First-principles data

Formula; Space group; Method; D(EF) [states/eV per atom]
YAl2Si2; P-3m1; WC; 0.317